{"formula": "[Zr(H3SiO4)2(OH)2(H2O)3] in water", "case": "pentagonal bipyramidal, singlet, ligand bound by 2 O, protonated at O ×6; ligand, in any protonation state: silicate", "xc": "ωB97M-V/SMD//B3LYP-D4 with no outer waters", "IAO-derived charge on the zirconium atom [e]": 1.71, "mean intrinsic atomic orbital (IAO) charge per H3SiO4 ligand [e]": -0.61, "mean q_IAO per OH ligand [e]": -0.46, "mean IAO partial charge on the H₂O ligands [e]": 0.14, "q_IAO(most positive H) [e]": 0.433}
{"formula": "aqueous [ZrCl3(OH)2(H2O)]⁻", "case": "octahedral, singlet", "xc": "ωB97M-V/SMD//B3LYP-D4 with no outer waters", "IAO-derived charge on the zirconium atom [e]": 1.43, "average net charge per Cl ligand from IAO population analysis [e]": -0.58, "mean q_IAO per OH ligand [e]": -0.41, "net charge of the inner-sphere water molecule in the intrinsic atomic orbital basis [e]": 0.16, "q_IAO(most positive H) [e]": 0.436}
{"formula": "[Zr(H2PO2)(OH)3(H2O)2] in water", "case": "distorted octahedral, singlet, ligand bound by 1 O; ligand, in any protonation state: hypophosphite", "xc": "ωB97M-V/SMD//B3LYP-D4 with no outer waters", "IAO-derived charge on the zirconium atom [e]": 1.71, "sum of IAO partial charges over the atoms of the H2PO2 ligand [e]": -0.58, "mean q_IAO per OH ligand [e]": -0.46, "mean IAO partial charge on the H₂O ligands [e]": 0.13, "q_IAO(most positive H) [e]": 0.436}
{"formula": "aqueous [ZrF2(H2O)6]²⁺ ion", "case": "spin singlet, dodecahedral coordination", "xc": "ωB97M-V/SMD//B3LYP-D4 with no outer waters", "IAO-derived charge on the zirconium atom [e]": 1.87, "average net charge per F ligand from IAO population analysis [e]": -0.54, "mean IAO partial charge on the H₂O ligands [e]": 0.20, "q_IAO(most positive H) [e]": 0.447}